Computed values

crystal & space group & system & theory & conductivity mass with 10²⁰ electrons per cm³ at 300 K [mₑ] & complexity factor with 10²⁰ electrons per cm³ at 300 K & peak power factor with electrons at 300 K for 10 fs along the best axis [μW/(cm K²)] & conductivity mass with 10²⁰ holes per cm³ at 300 K [mₑ] & complexity factor with 10²⁰ holes per cm³ at 300 K & peak power factor with holes at 300 K for 10 fs along the best axis [μW/(cm K²)] \\
\hline
Sb4Te2Se & No. 166 & temperature: 300, doping: 20 & r2SCAN meta-GGA & 0.22 & 14.9 & 32.7 & 0.14 & 5.5 & 10.9 \\